1. ScVC2 (space group R-3m, #166): r2SCAN meta-GGA solar-weighted absorptance of a planar surface 47 %, quasi-static Q_LSPR (−ε1/ε2) at 633 nm 0.00, reflectance R at λ = 633 nm 49 %, T_vis (daylight, 10 nm thick film) 27 %, reflectance contrast between polarisations at 633 nm 14 points, ωp,mid/ωp,max (principal values) 0.96
2. (PCl3)(PI3) (space group P31m): rev-vdW-DF2 calculated E_gap 2.0 eV